Simulation summary

According to revPBE, MnTe (P63/mmc, #194) (at 4 GPa) has a Fermi velocity averaged over the Fermi surface of 2.946 10⁵ m/s and a maximum site-projected spin moment of 3.308 μB. In the lab, MnTe (NiAs type, P63/mmc) at ambient pressure shows an ordered moment of 5 μB (for Mn).
According to WC, L12 Ag3Au (Pm-3m) (remark: doubtful) has a Fermi velocity averaged over the Fermi surface of 10.78 10⁵ m/s.
According to r2SCAN+rVV10, Cl2Fe (Fm-3m, #225) (remark: not the ground state) has a Fermi velocity averaged over the Fermi surface of 0.398 10⁵ m/s, an electron spin polarization in an energy window around EF of -100 % and a maximum site-projected spin moment of 3.632 μB. When Cl2Fe (hexagonal, R-3m) is measured, the ordered moment is 4.4 μB (for Fe, neutron diffraction).
According to DFT-LDA, AlAsGaN (P3m1, #156) (biaxially strained by -0.8% in the (0001) plane) (remark: doubtful) has a Fermi velocity averaged over the Fermi surface of 4.375 10⁵ m/s.
According to r2SCAN meta-GGA, beta1-Ni3Si (at 5 GPa) has a Fermi velocity averaged over the Fermi surface of 1.748 10⁵ m/s.
At the r2SCAN meta-GGA level, Ga3Y (Pm-3m, #221) (remark: doubtful) shows a Fermi velocity averaged over the Fermi surface of 6.972 10⁵ m/s.
At the WC level, MoN2Zr (P-3m1, #164) shows a Fermi velocity averaged over the Fermi surface of 3.443 10⁵ m/s.
According to DFT (PBEsol), Co2FeIn (P4/mmm) (on the lattice of Co2FeAl) has a Fermi velocity averaged over the Fermi surface of 3.583 10⁵ m/s and a maximum site-projected spin moment of 2.640 μB.
At the r2SCAN meta-GGA level, Au (Im-3m, #229) shows a Fermi velocity averaged over the Fermi surface of 14.64 10⁵ m/s, a stiffness matrix element C11 of 144.2 GPa, a stiffness matrix element C12 of 154.0 GPa and a stiffness matrix element C44 of 54.82 GPa.
According to DFT (PBEsol), AlGaNSb (R3m, #160) (at 4 GPa) (remark: doubtful) has a Fermi velocity averaged over the Fermi surface of 9.154 10⁵ m/s.
According to DFT (PBEsol), MnCoPd (I4mm) has a Fermi velocity averaged over the Fermi surface of 2.428 10⁵ m/s and a maximum site-projected spin moment of 2.949 μB.
At the DFT (PBE) level, awaruite (FeNi3) (remark: doubtful) shows a Fermi velocity averaged over the Fermi surface of 3.441 10⁵ m/s.
According to SCAN, CSeSnSr (R3m, #160) (at 2 GPa) has a Fermi velocity averaged over the Fermi surface of 2.156 10⁵ m/s.
According to DFT (PBEsol), CuNi (Pm-3m, #221) has a Fermi velocity averaged over the Fermi surface of 2.200 10⁵ m/s, a maximum site-projected spin moment of 0.190 μB and a total-energy difference E − E_P4/mmm of 41.04 meV/atom.
According to DFT-LDA, RuSi (P63/mmc, #194) (initially NiAs-type) (remark: doubtful) has a Fermi velocity averaged over the Fermi surface of 2.402 10⁵ m/s.
According to DFT (PBE), CGeSnTi (P3m1, #156) (lattice parameters set to GeSiCSn values) has a Fermi velocity averaged over the Fermi surface of 1.890 10⁵ m/s.
According to DFT (PBEsol), CdGeP2 (R3m, #160) (biaxially strained by -3% in the (0001) plane) (remark: doubtful) has a Fermi velocity averaged over the Fermi surface of 3.999 10⁵ m/s.
At the LAK level, BiIn2 (P6/mmm, #191) shows a Fermi velocity averaged over the Fermi surface of 10.07 10⁵ m/s.
According to PBEsol+SOC, ordered In0.5Ga0.5Sb (Cm, #8) (remark: doubtful) has a Fermi velocity averaged over the Fermi surface of 8.514 10⁵ m/s.
According to DFT (PBEsol), NiCuAl2 (P-6m2) (remark: doubtful) has a Fermi velocity averaged over the Fermi surface of 5.664 10⁵ m/s.
According to DFT (PBEsol), NaPb (P4/mmm, #123) (remark: doubtful) has a Fermi velocity averaged over the Fermi surface of 10.67 10⁵ m/s.
According to r2SCAN+D4, Hg2BiCl (R3m) (remark: doubtful) has a Fermi velocity averaged over the Fermi surface of 3.288 10⁵ m/s.
According to optB88-vdW, AgBePt2 (Fm-3m, #225) has a Fermi velocity averaged over the Fermi surface of 10.27 10⁵ m/s.
According to DFT (PBEsol), simple cubic Sb has a Fermi velocity averaged over the Fermi surface of 16.23 10⁵ m/s, an arithmetic mean of the Voigt and Reuss shear moduli of 24.20 GPa, a Hill-averaged Young's modulus of 64.60 GPa, a stiffness matrix element C11 of 159.4 GPa, a stiffness matrix element C12 of 18.22 GPa and a stiffness matrix element C44 of 9.47 GPa. In the lab, Sb (R-3m) shows a shear modulus of 20.6 GPa and a Young's modulus of 77.911 GPa (wire).